First-principles data

crystal  case  functional  mean length of the Si-Ru bonds to the surface [Å]  mean length of the C-Ru bonds to the surface [Å]  mean length of the N-Ru bonds to the surface [Å]  mean Bader charge of a molecule's largest adsorbed fragment [e]  change in the cell's dipole moment from the uninhibited surface (positive if its positive end points outward) [e Å]
pristine Ru(0001)  inhibitor layer of hexamethyldisilazane (bound by SiMe3(NHSiMe3) → Si2C6H18N* + ½ H2), 0.6 molecules per nm² in a 1.57 nm² surface cell  r2SCAN+rVV10  3.04  2.28  2.39  -0.28  1.01